We ran vdW-DF2 on W incorporated on the Cu sublattice in stannite-type copper zinc tin selenide (substitution level 1/8) (remark: doubtful: it includes the strain energy of another functional's geometry) and found that its substitution energy is 2.02 eV.
When Te substituting for Mg in MgCu2SiS4 (space group Pmn21) (1 in 4) is calculated with GAM, the substitution energy is 3.81 eV.
When Se substituting for As (site 7 of 7) in InGa5AlAs7 (space group Cm) (1 in 21) is calculated with r2SCAN+D4 (remark: doubtful), the substitution energy is 0.69 eV.
We ran HSE06+D3(BJ) on Bi incorporated on the Ta sublattice (site 1 of 2) in 4Hb-tantalum(IV) selenide (space group No. 194) (substitution level 1/16) (remark: doubtful: the cells may differ in a second way, such as a distortion that only some of them made, so their differences needn't come from the stated change) and found that its substitution energy is 3.58 eV.
We ran DFT-PBEsol on Sc incorporated on the Zn sublattice in chalcopyrite-type zinc tin diphosphide (substitution level 1/10) and found that its substitution energy is -0.15 eV.
When Zn incorporated on the Al sublattice in NiCuAl2 (space group No. 225) (substitution level 1/16) is calculated with rVV10 (remark: doubtful: it includes the strain energy of another functional's geometry), the substitution energy is 0.46 eV.
When Pt substituting for Mo in Mo2GaC MAX phase (space group P63/mmc) (1 in 16) is calculated with PET-OMat-S (machine-learned potential), the substitution energy is 1.02 eV.
We ran DFT-HSE06 on Ti incorporated on the Bi sublattice in Zn2BiVO6 (space group No. 2) (substitution level 1/4) and found that its substitution energy is -3.87 eV.
When Mg substituting for In in Hf2Pd3In (space group P-3m1) (1 in 6) is calculated with DFT-PBEsol, the substitution energy is 0.04 eV.
When Ni incorporated on the Zn sublattice in kesterite-type Cu2ZnGeTe4 (substitution level 1/4) is calculated with MS-PBEl (remark: doubtful: it includes the strain energy of another functional's geometry), the substitution energy is 0.74 eV.
We ran DFT-r2SCAN on W incorporated on the Sc sublattice (next to 2 As, 3 Sb and 1 Te) in Sc4Sb2AsTe (space group No. 10) (substitution level 1/16) and found that its substitution energy is 4.88 eV.
We ran PET-OMat-S (machine-learned potential) on Pd incorporated on the Pt sublattice (next to 4 Mo and 8 W) in ordered W1.5Mo1.5Pt (space group No. 99) (substitution level 1/8) and found that its substitution energy is 0.76 eV.
We ran DFT-HSE06 on Zn incorporated on the Cu sublattice in Sr3Cu2Ga7 (space group No. 12) (substitution level 1/6) and found that its substitution energy is 0.03 eV.
When Au incorporated on the Cu sublattice (site 1 of 2) in Cu6ZnGa (space group No. 187) (substitution level 1/18) is calculated with DFT-PBEsol, the substitution energy is 0.00 eV.
When As incorporated on the Mo sublattice in 3R-molybdenum(IV) sulfide (space group No. 160) (substitution level 1/16) is calculated with rVV10, the substitution energy is 5.02 eV.
We ran vdW-DF-C09 on Ir incorporated on the Sr sublattice in tetragonal strontium hafnium oxide (substitution level 1/6) (remark: doubtful: it includes the strain energy of another functional's geometry) and found that its substitution energy is 11.31 eV.
We ran DFT-PBEsol on Nb incorporated on the Mo sublattice (next to 2 Mo and 6 Ta) in Ta5Mo3 (space group No. 25) (substitution level 1/12) and found that its substitution energy is 0.37 eV.
We ran TM on Sc incorporated on the Zr sublattice (next to 3 S and 3 Se) in a sheet of Zr2TiS3Se3 (substitution level 1/6) (remark: doubtful: it includes the strain energy of another functional's geometry) and found that its substitution energy is 0.09 eV.
We ran PET-OMat-S (machine-learned potential) on Sr incorporated on the Ca sublattice in CaRuZn (space group No. 12) (substitution level 1/12) and found that its substitution energy is 0.62 eV.
We ran DFT-HSE06 on Hf incorporated on the Sc sublattice (next to 6 S) in ordered ScSe0.25S0.75 (space group No. 221) (substitution level 1/16) (remark: doubtful: it includes the strain energy of another functional's geometry) and found that its substitution energy is 1.51 eV.
When As incorporated on the Si sublattice in Sc3Si2 (space group No. 127) (substitution level 1/12) is calculated with PET-OMat-S (machine-learned potential), the substitution energy is -0.83 eV.
We ran OFR2 on Bi substituting for Sn in RhSn2 (space group Fm-3m) (1 in 16) (remark: doubtful: it includes the strain energy of another functional's geometry) and found that its substitution energy is 0.47 eV.
When Cd incorporated on the In sublattice in Rh2PtIn (space group No. 123) (substitution level 1/8) is calculated with DFT-PBEsol, the substitution energy is 0.83 eV.
We ran DFT-PBEsol on Bi substituting for Sn in Sr2SnO4 (space group P42/ncm) (1 in 4) and found that its substitution energy is 2.94 eV.